Computed values

gaseous SeF5⁻, singlet, anion of: selenium pentafluoride by ωB97X-D3(BJ) -> shortest Se–F bond length (central atom to ligand) 1.725 Å, largest Se–F separation between centre and ligand 1.841 Å, smallest angle between two Se–F bonds at the same Se atom 84 degrees, ∠(F–Se–F)_max 168 degrees
gaseous SeF4⁺, doublet, cation of: selenium tetrafluoride by ωB97X-D3(BJ) -> shortest Se–F bond length (central atom to ligand) 1.642 Å, largest Se–F separation between centre and ligand 1.717 Å, smallest angle between two Se–F bonds at the same Se atom 96 degrees, ∠(F–Se–F)_max 162 degrees